Simulation summary

(121) orthorhombic WRe2Fe2CoP3 surface (space group No. 62) by r2SCAN -> surface formation energy 2.22 J/m²
hexagonal ordered Rb0.5Na0.5LuO2 (space group No. 187) by HSE06 -> calculated minimum direct band gap 5.22 eV, calculated fundamental gap including spin–orbit effects 5.17 eV
(102) orthorhombic CuGaTeS surface (space group No. 24) by r²SCAN+rVV10 -> surface formation energy 0.53 J/m²
orthorhombic Zn3BeO4 (space group No. 31) by r²SCAN+rVV10 -> ρ 5.45 g/cc, energy relative to competing phases 20 meV atom⁻¹, atomization energy per atom 4.53 eV/atom
BaCu2O2 (space group I41/amd), (100) surface by r²SCAN+rVV10 -> VBM depth below vacuum 3.45 eV
monoclinic RbAgZrTe2S (space group No. 11) by r2SCAN -> shear modulus 18 GPa, Young modulus 45 GPa
orthorhombic KNaAgSeCl (space group No. 36) by r²SCAN+rVV10 -> E_f -1.30 eV/atom
orthorhombic LiNbSiO5 (space group No. 67) by PBEsol -> E_f -2.66 eV/atom
monoclinic NaCaSn3GeAs4 (space group No. 6) by r²SCAN+rVV10 (remark: 65% if the elements aren't told apart) -> relative area of the most exposed facet family in the Wulff construction 43 %
tetragonal OsPt3Si2 (space group No. 115) by r2SCAN -> bulk modulus B 242 GPa
monoclinic Bi7RuO8(NO3)8 (space group No. 8) by r²SCAN+rVV10 -> net magnetic moment μ 0.00 μ_B/atom
Ti2In2N (space group P-3m1) by r2SCAN -> mean atomic volume 16.2 Å³ per atom
hexagonal ScRe3N6 (space group No. 193) by r2SCAN -> ρ 10.11 g/cc, energy relative to competing phases -156 meV atom⁻¹, atomization energy per atom 6.18 eV/atom
orthorhombic Zr2ZnSi2 (space group No. 59) by r2SCAN -> shear modulus 66 GPa, Young modulus 166 GPa
(11-21) hexagonal CuAg5 surface (space group No. 189) by the study of adsorption in HSE06 (starting from r²SCAN's structures) -> CO adsorption energy (HSE06) -0.60 eV
Ba4RhPd3 (space group P-3m1) by r2SCAN -> E_f -0.48 eV/atom